Computed values

Crystal & System & Functional & Remark & Average length of the bonds undergoing the stretching vibration [Å] \\
\hline
α-cristobalite SiO2(101) with 4.9 single silanols per nm² & band of the Hf-O stretch of O bonded to Hf and Ti (mixed with the Hf-O stretch of OH bonded to Hf; one mode per cell) at the reacting site after the step Hf-O-H* + Ti(OMe)4 → Hf-O-Ti(OMe)3* + MeOH (earlier: HfCl4 binds at O-H and loses Cl as HCl, then H2O replaces the grafted group's Cl with OH, releasing HCl (three times)), 1.6 nm² cell & PBEsol & the product may have lower forms & 2.077 \\